With r2SCAN, we obtain for LaMg₄Ni (P6̄2m) (remark: the magnetic order is undecided) a magnetic moment of 0.09 μB per atom.
With r2SCAN, we obtain for Ta₂Au (P4₂/mnm) a magnetic moment of 0.00 μB per atom.
With r2SCAN+D4, we obtain for As2TeSe5 (Cmcm) a magnetic moment of 0.00 μB per atom.
With r2SCAN+rVV10, we obtain for Hg₂CdSe₂S (Cmc2₁) a magnetic moment of 0.00 μB per atom.
With r2SCAN, we obtain for NiTaO4 (P2/c) (remark: the magnetic order is undecided) a magnetic moment of 0.17 μB per atom.
With r2SCAN+rVV10, we obtain for LaMgBi₂ (P4/nmm) a magnetic moment of 0.11 μB per atom.
Experimentally, BiFeO3 (perovskite) has a saturation moment per atom of 0.01 μB (in a saturating field, 5 K, weak ferromagnetism of canted antiferromagnet, epitaxial film, SQUID magnetometry). Calculations on rhombohedral BFO with r2SCANh yield a magnetic moment of 0.00 μB per atom.
With r2SCAN, we obtain for V₃N₂ (Pmn2₁) a magnetic moment of 0.00 μB per atom.
Calculations on HfGeO4 (I41/a) with r2SCAN yield a magnetic moment of 0.00 μB per atom.
Calculations on G-phase MnAl₁₂ with r2SCAN yield a magnetic moment of 0.00 μB per atom.
Calculations on HfTaN (P4/nmm) with PBEsol yield a magnetic moment of 0.00 μB per atom.
With r2SCAN, we obtain for CaCu5-type LaCu₅ a magnetic moment of 0.00 μB per atom.
With r2SCAN, we obtain for ZrVP (Pnma) a magnetic moment of 0.00 μB per atom.
Calculations on TiTaC₂ (R3̄m) with r2SCAN yield a magnetic moment of 0.00 μB per atom.
With r2SCAN, we obtain for Th₃Te₄ (Cmmm) a magnetic moment of 0.00 μB per atom.
With r2SCAN+rVV10, we obtain for Sc₂NiSi (Amm2) a magnetic moment of 0.00 μB per atom.